Computed values

Calculations on the gas-phase reaction Ti(NHtBu)(OMe)3 → Ti(OMe)3 + NHtBu with CCSD(T)//PBE0-D3(BJ) (remark: not checked against measurements) yield a bond dissociation enthalpy at 298 K of 331.2 kJ/mol. With r²SCAN-D4//PBE0-D3(BJ), we obtain for the gas-phase reaction AuMe3(PMe3) → AuMe3 + PMe3 (remark: this method missed its lab check) a bond dissociation enthalpy at 298 K of 178.9 kJ/mol. With ωB97M(2)//PBE0-D3(BJ), we obtain for the gas-phase reaction Ga(OEt)3 → Ga(OEt)2 + OEt (remark: not checked against measurements) a bond dissociation enthalpy at 298 K of 373.4 kJ/mol. With r²SCAN-D4//PBE0-D3(BJ), we obtain for the gas-phase reaction HfCl3(OiPr) → HfCl2(OiPr) + Cl (remark: not checked against measurements) a bond dissociation enthalpy at 298 K of 511.0 kJ/mol. Calculations on the gas-phase reaction TiI(NMe2)3 → TiI(NMe2)2 + NMe2 with ωB97M(2)//PBE0-D3(BJ) (remark: not checked against measurements) yield a bond dissociation enthalpy at 298 K of 352.8 kJ/mol. Calculations on the gas-phase reaction RhCp(CO)(CNMe) → RhCp(CO) + CNMe (CNMe: methyl isocyanide) with PBE0-D3(BJ) (remark: not checked against measurements; a ground state's spin is unsure) yield a bond dissociation enthalpy at 298 K of 239.3 kJ/mol and a reaction entropy at 298 K and 1 bar of 139 J/(mol K). With ωB97M(2)//PBE0-D3(BJ), we obtain for the gas-phase reaction W(CO)5(PMe3) → W(CO)4(PMe3) + CO (remark: this method missed its lab check) a bond dissociation enthalpy at 298 K of 199.0 kJ/mol. With r²SCAN-D4//PBE0-D3(BJ), we obtain for the gas-phase reaction Ru(PhEt)(chd) → Ru(chd) + PhEt (PhEt: ethylbenzene, chd: 1,3-cyclohexadiene) (remark: not checked against measurements) a bond dissociation enthalpy at 298 K of 313.9 kJ/mol.